Simulation summary

With HSE06, we obtain for a C<sub>O</sub> center in MgLa<sub>2</sub>GeO<sub>6</sub> [R-3, No. 148] (x_C = 8.33%) an a of 5.495 Å, a unit-cell edge length c of 13.70 Å, an average of the 2 shortest interatomic distances from the doping site of 2.084 Å and a ΔV<sub>atom</sub>/V<sub>atom</sub> of 3.060 %.
Calculations on an As<sub>O</sub> center in α-Li<sub>2</sub>O (1-in-16 replacement) with r2SCAN yield an a of 4.684 Å, an average of the 8 shortest interatomic distances from the doping site of 2.315 Å and a ΔV<sub>atom</sub>/V<sub>atom</sub> of 7.443 %.
Calculations on Ag<sub>2</sub>HgSiSe<sub>2</sub>Te<sub>2</sub> [C2, No. 5] with HSE06 yield an a of 8.868 Å, a cell length b of 11.78 Å, a unit-cell edge length c of 6.202 Å, a density of 6.153 g/cc, an avg. NN distance r<sub>NN</sub> of 2.510 Å and a Si–neighbour distance averaged over the 4 closest atoms of 2.406 Å.
With r2SCAN, we obtain for a C<sub>N</sub> center in Ca<sub>2</sub>PtAuN [P4/mmm, No. 123] (1-in-8 replacement) an a of 5.012 Å, a unit-cell edge length c of 3.852 Å, an average of the 2 shortest interatomic distances from the doping site of 1.859 Å and a ΔV<sub>atom</sub>/V<sub>atom</sub> of 0.720 %.
Calculations on Si substituting for Sb in La3SbO3 [P-1] (1 in 4) with r2SCAN yield an a of 4.036 Å, a cell length b of 7.291 Å, a unit-cell edge length c of 11.17 Å, an average of the 21 shortest interatomic distances from the doping site of 3.791 Å and a ΔV<sub>atom</sub>/V<sub>atom</sub> of -0.552 %.
With HSE06, we obtain for a N<sub>O</sub> center (site 2 of 4) in JBW-type SiO<sub>2</sub> (1-in-24 replacement) an a of 5.245 Å, a cell length b of 7.590 Å, a unit-cell edge length c of 8.035 Å, an average of the 2 shortest interatomic distances from the doping site of 1.704 Å and a ΔV<sub>atom</sub>/V<sub>atom</sub> of 0.695 %.
Calculations on an Ir<sub>W</sub> center in tetragonal WO<sub>3</sub> [P4/ncc, No. 130] (1-in-8 replacement) with r2SCAN yield an a of 5.229 Å, a unit-cell edge length c of 7.876 Å, an average of the 5 shortest interatomic distances from the doping site of 1.878 Å and a ΔV<sub>atom</sub>/V<sub>atom</sub> of -0.567 %.
With PBEsol, we obtain for RbKZnGe [Amm2] an a of 6.158 Å, a cell length b of 10.62 Å, a unit-cell edge length c of 7.823 Å, a density of 3.410 g/cc, an avg. NN distance r<sub>NN</sub> of 2.994 Å and a Ge–neighbour distance averaged over the 2 closest atoms of 2.406 Å.
Calculations on a S<sub>O</sub> center (2-fold site) in Rb<sub>3</sub>NaW<sub>2</sub>O<sub>8</sub> [P-3m1, No. 164] (1-in-24 replacement) with r2SCAN yield an a of 6.156 Å, a unit-cell edge length c of 8.072 Å, an avg. dopant–NN distance of 2.201 Å and a ΔV<sub>atom</sub>/V<sub>atom</sub> of 2.386 %.
With r²SCAN+D3(BJ), we obtain for a P<sub>Te</sub> center (site 3 of 3) in ZrTe<sub>3</sub> [P2<sub>1</sub>/m, No. 11] (1-in-24 replacement) an a of 5.903 Å, a cell length b of 3.904 Å, a unit-cell edge length c of 10.26 Å, an average of the 4 shortest interatomic distances from the doping site of 2.780 Å and a ΔV<sub>atom</sub>/V<sub>atom</sub> of -0.101 %.
With PBEsol, we obtain for CsLiCdSe<sub>2</sub> [I-4m2, No. 119] an a of 4.349 Å, a unit-cell edge length c of 14.57 Å, a density of 4.943 g/cc, an avg. NN distance r<sub>NN</sub> of 2.872 Å and a Cd–neighbour distance averaged over the 4 closest atoms of 2.656 Å.
With r2SCAN, we obtain for an As<sub>Pb</sub> center in Ba<sub>4</sub>ScPb<sub>3</sub>O<sub>12</sub> [Im-3m, No. 229] (1-in-6 replacement) an a of 8.435 Å, an average of the 6 shortest interatomic distances from the doping site of 1.877 Å and a ΔV<sub>atom</sub>/V<sub>atom</sub> of -3.267 %.
Calculations on a W<sub>Cu</sub> center (site 2 of 2) in Cu<sub>3</sub>AsSe<sub>4</sub> [I-42m, No. 121] (1-in-12 replacement) with r2SCAN yield an a of 5.580 Å, a unit-cell edge length c of 11.37 Å, an average of the 4 shortest interatomic distances from the doping site of 2.353 Å and a ΔV<sub>atom</sub>/V<sub>atom</sub> of 3.389 %.
With HSE06, we obtain for an I<sub>S</sub> center (site 2 of 2) in K<sub>2</sub>CdSnS<sub>4</sub> [C2, No. 5] (x_I = 4.17%) an a of 9.767 Å, a cell length b of 9.270 Å, a unit-cell edge length c of 7.149 Å, an average of the 2 shortest interatomic distances from the doping site of 3.060 Å and a ΔV<sub>atom</sub>/V<sub>atom</sub> of 2.183 %.
Calculations on a Hf<sub>Li</sub> center (site 2 of 2) in Föppl-structure LiO (1-in-16 replacement) with HSE06 yield an a of 3.092 Å, a unit-cell edge length c of 8.268 Å, an average of the 6 shortest interatomic distances from the doping site of 2.052 Å and a ΔV<sub>atom</sub>/V<sub>atom</sub> of 6.756 %.
Calculations on Ca substituting for Na in CsNaPH [P3m1] (1 in 9) with r2SCAN yield an a of 5.077 Å, a unit-cell edge length c of 5.031 Å, an average of the 6 shortest interatomic distances from the doping site of 2.795 Å and a ΔV<sub>atom</sub>/V<sub>atom</sub> of 1.897 %.
Calculations on Sc<sub>6</sub>NiGa<sub>5</sub> [Cmmm, No. 65] with r2SCAN yield an a of 4.680 Å, a cell length b of 14.02 Å, a unit-cell edge length c of 6.650 Å, a density of 5.154 g/cc, an avg. NN distance r<sub>NN</sub> of 2.828 Å and a min. internuclear distance of 2.804 Å.
With r2SCAN, we obtain for Sr substituting for Ba in BaC2 [C2/c] (1 in 8) an a of 7.591 Å, a cell length b of 4.654 Å, a unit-cell edge length c of 8.324 Å, an average of the 8 shortest interatomic distances from the doping site of 2.921 Å and a ΔV<sub>atom</sub>/V<sub>atom</sub> of -1.888 %.
Calculations on a Cd<sub>V</sub> center in FeV<sub>2</sub>O<sub>4</sub> [Fd-3m, No. 227] (1-in-8 replacement) with PBEsol yield an a of 8.360 Å, an average of the 6 shortest interatomic distances from the doping site of 2.245 Å and a ΔV<sub>atom</sub>/V<sub>atom</sub> of 2.484 %.
With HSE06, we obtain for a Mg<sub>Sn</sub> center in Sn<sub>2</sub>TiO<sub>4</sub> [P4<sub>2</sub>/mbc, No. 135] (1-in-8 replacement) an a of 8.474 Å, a unit-cell edge length c of 5.948 Å, an average of the 3 shortest interatomic distances from the doping site of 1.906 Å and a ΔV<sub>atom</sub>/V<sub>atom</sub> of -0.944 %.
Calculations on a W<sub>Zr</sub> center (13-fold site) in Zr<sub>3</sub>Ni<sub>2</sub>Si<sub>4</sub> [C2/m, No. 12] (1-in-9 replacement) with r2SCAN yield an a of 9.747 Å, a cell length b of 3.869 Å, a unit-cell edge length c of 7.600 Å, an average of the 13 shortest interatomic distances from the doping site of 2.818 Å and a ΔV<sub>atom</sub>/V<sub>atom</sub> of -1.963 %.
With HSE06, we obtain for BaZnP2O7 [P-1] an a of 5.328 Å, a cell length b of 7.506 Å and a unit-cell edge length c of 7.604 Å.
With r2SCAN, we obtain for a Pb<sub>Au</sub> center in β-Ti<sub>3</sub>Au (1-in-8 replacement) an a of 5.108 Å, an average of the 12 shortest interatomic distances from the doping site of 2.923 Å and a ΔV<sub>atom</sub>/V<sub>atom</sub> of 1.395 %.
With HSE06, we obtain for Rb substituting for Cs in CsCaInBr6 [P312] (1 in 6) an a of 7.317 Å, a unit-cell edge length c of 8.025 Å, an average of the 6 shortest interatomic distances from the doping site of 3.599 Å and a ΔV<sub>atom</sub>/V<sub>atom</sub> of -1.034 %.